Computed values

Q: What does rev-vdW-DF2 give for Bi2O2Te (R3m) (at 6 GPa)?
A: The change in cell volume is -9.470 %.

Task: estimate the DFT-PBEsol result for SrSiSb (R3) (under an applied pressure of 1.5 GPa).
Answer: change in cell volume -3.335 %

Q: What does DFT-PBEsol give for Mo6NiS8 (R-3) (under an applied pressure of 12 GPa)?
A: The change in cell volume is -9.711 %.

Q: What does DFT-PBEsol give for W2Mo3 (R-3m) (at 5 GPa)?
A: The change in cell volume is -1.748 %.

Q: What does DFT-PBE give for ZrNb3N4 (R-3m) (under an applied pressure of 4 GPa)?
A: The change in cell volume is -1.324 %.

Q: What does DFT-PBE give for Ti6GaPb (P-6m2) (under an applied pressure of 2 GPa)?
A: The change in cell volume is -1.705 %.

Q: What does DFT-PBEsol give for LiZn4PBi2 (P4/mmm) (under an applied pressure of 3 GPa)?
A: The change in cell volume is -7.574 %.

Task: estimate the rev-vdW-DF2 result for ordered Si3.5Ge0.5C3 (R3m) (under an applied pressure of 3 GPa).
Answer: change in cell volume -2.095 %